Computed values

Q: What does r2SCAN+U+rVV10 give for AgFeO(SeO3) (No. 29)?
A: The net magnetic moment μ is 0.00 μB/atom.

Task: estimate the DFT (r2SCAN) result for MnPd4H (C222).
Answer: net magnetic moment μ 0.81 μB/atom

Task: estimate the DFT (r2SCAN) result for GdIrO3 (No. 14) (remark: the magnetic order is undecided).
Answer: net magnetic moment μ 0.00 μB/atom

Q: What does r2SCAN+rVV10 give for Ca2SnS4 (No. 63)?
A: The net magnetic moment μ is 0.00 μB/atom.

Task: estimate the DFT (r2SCAN) result for TmCuZnAs2 (No. 156) (remark: 4f moments left out).
Answer: net magnetic moment μ 0.00 μB/atom

Q: What does DFT (r2SCAN) give for TlCuF3 (No. 140)?
A: The net magnetic moment μ is 0.00 μB/atom.

Q: What does DFT (r2SCAN) give for Fe3IrPd2 (No. 123)?
A: The net magnetic moment μ is 0.00 μB/atom.

Q: What does r2SCAN+rVV10 give for TiO(CO3) (No. 62)?
A: The net magnetic moment μ is 0.00 μB/atom.

Q: What does r2SCAN+rVV10 give for Sn2SbO6 (No. 5)?
A: The net magnetic moment μ is 0.00 μB/atom.

Task: estimate the DFT (r2SCAN) result for Mn4OsIr2Ga (No. 123).
Answer: net magnetic moment μ 0.00 μB/atom

Q: What does r2SCAN+U give for gillespite II (BaFeSi4O10) (remark: the magnetic order is undecided)?
A: The net magnetic moment μ is 0.25 μB/atom.

Q: What does DFT (r2SCAN) give for Sr18Ni6O29 (No. 47) (remark: the magnetic order is undecided)?
A: The net magnetic moment μ is 0.06 μB/atom.

Task: estimate the r2SCAN+U result for CuB2O4 (No. 15).
Answer: net magnetic moment μ 0.00 μB/atom

Task: estimate the r2SCAN+rVV10 result for VTeF (No. 36).
Answer: net magnetic moment μ 0.00 μB/atom

Q: What does DFT (r2SCAN) give for Zr3Pd4As4 (No. 6)?
A: The net magnetic moment μ is 0.00 μB/atom.

Task: estimate the DFT (r2SCAN) result for Nb7C2 (C2/m).
Answer: net magnetic moment μ 0.00 μB/atom

Task: estimate the DFT (r2SCAN) result for ScNi3B (No. 221).
Answer: net magnetic moment μ 0.00 μB/atom

Task: estimate the r2SCAN+U+rVV10 result for Zn2MnSnO6 (P-31c).
Answer: net magnetic moment μ 0.30 μB/atom

Task: estimate the DFT (r2SCAN) result for CaMgCoSnS4 (No. 6).
Answer: net magnetic moment μ 0.00 μB/atom

Q: What does r2SCAN+rVV10 give for CrTeI (No. 109)?
A: The net magnetic moment μ is 1.00 μB/atom.

Task: estimate the r2SCAN+rVV10 result for B1 BaS.
Answer: net magnetic moment μ 0.00 μB/atom

Task: estimate the r2SCAN+rVV10 result for Be2O(CN2) (P-4m2).
Answer: net magnetic moment μ 0.00 μB/atom

Q: What does r2SCAN+U give for CuNiO2 (No. 141)?
A: The net magnetic moment μ is 0.00 μB/atom.

Task: estimate the r2SCAN+rVV10 result for Hf3P4 (No. 166).
Answer: net magnetic moment μ 0.00 μB/atom

Q: What does DFT (r2SCAN) give for Sr3SnOS4 (No. 194)?
A: The net magnetic moment μ is 0.00 μB/atom.

Task: estimate the r2SCANh result for Sr27Se20S6 (Fm-3m).
Answer: net magnetic moment μ 0.00 μB/atom

Q: What does r2SCAN+rVV10 give for MgSb2S4 (No. 36)?
A: The net magnetic moment μ is 0.00 μB/atom.

Task: estimate the r2SCAN+rVV10 result for WFeBi2 (No. 12).
Answer: net magnetic moment μ 0.00 μB/atom

Q: What does r2SCANh give for Ba3Lu2Bi2O11 (No. 166)?
A: The net magnetic moment μ is 0.00 μB/atom.

Q: What does DFT (r2SCAN) give for Na3GaAs2 (No. 72)?
A: The net magnetic moment μ is 0.00 μB/atom.

Task: estimate the DFT (r2SCAN) result for VMo4N6 (No. 182).
Answer: net magnetic moment μ 0.00 μB/atom

Q: What does r2SCAN+rVV10 give for InSbSe3 (C2/m)?
A: The net magnetic moment μ is 0.00 μB/atom.